First-principles data

Fe substituting for Ga near the a-Al$_2$O$_3$/a-InGa$_3$Zn$_2$O$_8$ interface (0.4 Å into the amorphous InGa3Zn2O8 from interface 1, at a site bonded to 4 O) was studied in HSE06 (remark: one site in one model; the glass itself may hold the carrier; includes a wider rearrangement of the stack; not converged with the cell's size; an unsure charge correction), where its thermodynamic charge-state transition energy (+1/0) measured from the valence band top of amorphous Al$_2$O$_3$ equals 1.65 eV and its CTL (+1/0) depth below the a-Al$_2$O$_3$ CBM equals 3.79 eV.
a-Al$_2$O$_3$/a-SiO$_2$ interface with a nearby oxygen vacancy (2.6 Å into the amorphous Al2O3 from interface 1) was studied in HISS (remark: one site in one model; the same calculation in HSE06 missed its lab check), where its thermodynamic charge-state transition energy (+1/0) measured from the valence band top of amorphous Al$_2$O$_3$ equals 4.68 eV.